polar o-Hf0.25Zr0.75O2 with 6.25% of the cations replaced by Y and 1.56% of the O sites left vacant as compensation, stress-free cell, one SQS of composition Zr23Hf7Y2O63, uniform +P to -P reversal, polar ↔ spacer layers | r²SCAN+rVV10 | mean travel of the anions relative to the cations 0.528 Å | effective charge of an anion over its travel -1.97 e